Calculated properties

NbW₂Si₆(001) [C2/m, monoclinic], d_slab = 18.1 Å
functional: PET-OMAD-S (machine-learned potential)
surface energy γ: 2.71 J m⁻²

HfTiGeSi₃(100) [C2, monoclinic], d_slab = 8.7 Å
functional: GGA-PBE
surface energy γ: 1.58 J m⁻²

InGa2Al2Sb5 [R3m], (11-20) surface, 6.7 Å film
functional: PBE+D3
remark: doubtful: it includes the strain energy of another functional's geometry
surface energy γ: 0.65 J m⁻²

cubic strontium fluoride(110) [Fm3̄m, cubic], d_slab = 10.2 Å
functional: PW91
remark: doubtful: it includes the strain energy of another functional's geometry
surface energy γ: 0.53 J m⁻²
expt.: SrF2 (fluorite, Fm-3m): surface energy 0.356 J/m² (controlled cleavage)

chalcopyrite copper aluminum disulfide(110), d_slab = 9.4 Å
functional: r2SCAN+D3(BJ)
remark: doubtful: it includes the strain energy of another functional's geometry
surface energy γ: 0.80 J m⁻²

CoAg(112̄0) [P6̄m2, hexagonal], d_slab = 4.0 Å
functional: GGA-PBEsol
surface energy γ: 1.46 J m⁻²

InSn(110) [P4/mmm, tetragonal], d_slab = 9.4 Å
functional: r²SCAN
surface energy γ: 0.46 J m⁻²

face-centered cubic iridium(110), d_slab = 8.1 Å
functional: MEAM (force field)
surface energy γ: 3.06 J m⁻²